DFT results

Formula	Space group	Method	Remark	Result
K5InO2S	P4/mmm	SevenNet-l3i5 (machine-learned potential)	-	elastic stiffness c44 12.74 GPa; Poisson's ratio (Voigt–Reuss–Hill average) 0.278; longitudinal sound velocity v_l (polycrystalline) 4.517 km/s; polycrystalline shear wave velocity 2.504 km/s; θ_D from elastic constants 269.2 K
trigonal Ga6N5P	No. 157	PET-MAD-S 1.6+D3(BJ) (machine-learned potential)	-	elastic stiffness c44 77.86 GPa; Poisson's ratio (Voigt–Reuss–Hill average) 0.266; estimated Vickers hardness (empirical correlation) 13.97 GPa; longitudinal sound velocity v_l (polycrystalline) 7.103 km/s; polycrystalline shear wave velocity 4.008 km/s; θ_D from elastic constants 572.2 K
tetragonal CuZn2AlTe4	No. 121	MACE-MPA-0 (machine-learned potential)	-	elastic stiffness c44 29.03 GPa; Poisson's ratio (Voigt–Reuss–Hill average) 0.302; longitudinal sound velocity v_l (polycrystalline) 3.757 km/s; polycrystalline shear wave velocity 2.002 km/s; θ_D from elastic constants 216.5 K
trigonal RbKZrF6	No. 149	PET-MAD-S 1.6 (machine-learned potential)	-	elastic stiffness c44 9.34 GPa; Poisson's ratio (Voigt–Reuss–Hill average) 0.291; longitudinal sound velocity v_l (polycrystalline) 3.190 km/s; polycrystalline shear wave velocity 1.731 km/s; θ_D from elastic constants 209.2 K
MgSc2Au	P4/mmm	MACE-MPA-0 (machine-learned potential)	-	elastic stiffness c44 41.24 GPa; Poisson's ratio (Voigt–Reuss–Hill average) 0.285; longitudinal sound velocity v_l (polycrystalline) 4.307 km/s; polycrystalline shear wave velocity 2.361 km/s; θ_D from elastic constants 283.4 K
tetragonal Li2GaVO4	No. 82	HSEsol	-	elastic stiffness c44 66.78 GPa; maximum local spin moment 1.575 μB; Poisson's ratio (Voigt–Reuss–Hill average) 0.316; longitudinal sound velocity v_l (polycrystalline) 6.219 km/s; polycrystalline shear wave velocity 3.223 km/s; θ_D from elastic constants 485.8 K
Hf5Ni	P4/mmm	MACE-MPA-0 (machine-learned potential)	-	elastic stiffness c44 49.38 GPa; Poisson's ratio (Voigt–Reuss–Hill average) 0.345; longitudinal sound velocity v_l (polycrystalline) 3.495 km/s; polycrystalline shear wave velocity 1.700 km/s; θ_D from elastic constants 208.9 K
rhombohedral Sc2InAlN4	No. 166	PET-OMAD-S (machine-learned potential)	-	elastic stiffness c44 96.58 GPa; Poisson's ratio (Voigt–Reuss–Hill average) 0.261; longitudinal sound velocity v_l (polycrystalline) 8.056 km/s; polycrystalline shear wave velocity 4.578 km/s; θ_D from elastic constants 685.7 K
trigonal Sr2SI2	No. 164	PET-OMAD-S+D3(BJ) (machine-learned potential)	-	elastic stiffness c44 10.80 GPa; Poisson's ratio (Voigt–Reuss–Hill average) 0.273
trigonal HgZn3STe3	No. 156	GAM	-	elastic stiffness c44 14.90 GPa; Poisson's ratio (Voigt–Reuss–Hill average) 0.334; longitudinal sound velocity v_l (polycrystalline) 3.077 km/s; polycrystalline shear wave velocity 1.535 km/s; θ_D from elastic constants 164.0 K
trigonal Zn2Hg2SeTe3	No. 156	DFT-LDA	-	elastic stiffness c44 15.94 GPa; Poisson's ratio (Voigt–Reuss–Hill average) 0.338; longitudinal sound velocity v_l (polycrystalline) 3.305 km/s; polycrystalline shear wave velocity 1.633 km/s; θ_D from elastic constants 177.4 K
tetragonal Ga2SnTe	No. 122	GAM	-	elastic stiffness c44 23.23 GPa; Poisson's ratio (Voigt–Reuss–Hill average) 0.227; longitudinal sound velocity v_l (polycrystalline) 3.367 km/s; polycrystalline shear wave velocity 2.002 km/s; θ_D from elastic constants 204.2 K
hexagonal ZrCuSn	No. 186	PET-OMat-S (machine-learned potential)	-	elastic stiffness c44 73.90 GPa; Poisson's ratio (Voigt–Reuss–Hill average) 0.250; longitudinal sound velocity v_l (polycrystalline) 4.801 km/s; polycrystalline shear wave velocity 2.773 km/s; θ_D from elastic constants 343.2 K
Pt3Ni2Cd	P4/mmm	r2SCAN meta-GGA	doubtful	elastic stiffness c44 89.89 GPa; Poisson's ratio (Voigt–Reuss–Hill average) 0.338; longitudinal sound velocity v_l (polycrystalline) 4.377 km/s; polycrystalline shear wave velocity 2.164 km/s; θ_D from elastic constants 297.4 K
LuLaN2	R-3m	DFT (PBEsol)	-	elastic stiffness c44 104.1 GPa; Poisson's ratio (Voigt–Reuss–Hill average) 0.234; longitudinal sound velocity v_l (polycrystalline) 5.521 km/s; polycrystalline shear wave velocity 3.253 km/s; θ_D from elastic constants 431.3 K
trigonal Pt3Cu2	No. 164	SevenNet-l3i5 (machine-learned potential)	-	elastic stiffness c44 54.62 GPa; Poisson's ratio (Voigt–Reuss–Hill average) 0.350; longitudinal sound velocity v_l (polycrystalline) 4.093 km/s; polycrystalline shear wave velocity 1.967 km/s; θ_D from elastic constants 270.9 K
Sc3ZrSn2	P-4m2	PET-OMAD-S (machine-learned potential)	-	elastic stiffness c44 35.17 GPa; Poisson's ratio (Voigt–Reuss–Hill average) 0.272; longitudinal sound velocity v_l (polycrystalline) 4.713 km/s; polycrystalline shear wave velocity 2.638 km/s; θ_D from elastic constants 308.0 K
cubic PdNiIn2	No. 225	DFT (PBEsol)	-	elastic stiffness c44 58.40 GPa; unscreened plasma energy averaged over polarisation directions 7.238 eV; ρ × λ (directional average) 8.541 10⁻¹⁶ Ω m²; Poisson's ratio (Voigt–Reuss–Hill average) 0.386; longitudinal sound velocity v_l (polycrystalline) 4.247 km/s; polycrystalline shear wave velocity 1.834 km/s
hexagonal Ta4GaC2As	No. 187	MACE-MPA-0 (machine-learned potential)	-	elastic stiffness c44 120.4 GPa; Poisson's ratio (Voigt–Reuss–Hill average) 0.285; longitudinal sound velocity v_l (polycrystalline) 5.184 km/s; polycrystalline shear wave velocity 2.843 km/s; θ_D from elastic constants 388.7 K
tetragonal BaRhAl4Si2	No. 123	PET-OMat-S (machine-learned potential)	-	elastic stiffness c44 60.87 GPa; Poisson's ratio (Voigt–Reuss–Hill average) 0.243; longitudinal sound velocity v_l (polycrystalline) 5.931 km/s; polycrystalline shear wave velocity 3.455 km/s; θ_D from elastic constants 424.2 K
chalcopyrite silver aluminum telluride	-	DFT (PBEsol)	-	elastic stiffness c44 23.71 GPa; Poisson's ratio (Voigt–Reuss–Hill average) 0.343; longitudinal sound velocity v_l (polycrystalline) 3.685 km/s; polycrystalline shear wave velocity 1.801 km/s; θ_D from elastic constants 194.0 K
rhombohedral KGeBi	No. 160	DFT (PBEsol)	-	elastic stiffness c44 13.31 GPa; Poisson's ratio (Voigt–Reuss–Hill average) 0.242; longitudinal sound velocity v_l (polycrystalline) 2.922 km/s; polycrystalline shear wave velocity 1.704 km/s; θ_D from elastic constants 174.6 K
tetragonal ZnNiP	No. 139	PET-OMat-S (machine-learned potential)	-	elastic stiffness c44 52.07 GPa; Poisson's ratio (Voigt–Reuss–Hill average) 0.314; longitudinal sound velocity v_l (polycrystalline) 5.502 km/s; polycrystalline shear wave velocity 2.866 km/s; θ_D from elastic constants 402.7 K
CaMgSi	P4/nmm	PET-OMAD-S (machine-learned potential)	-	elastic stiffness c44 37.28 GPa; Poisson's ratio (Voigt–Reuss–Hill average) 0.192; longitudinal sound velocity v_l (polycrystalline) 6.627 km/s; polycrystalline shear wave velocity 4.093 km/s; θ_D from elastic constants 474.6 K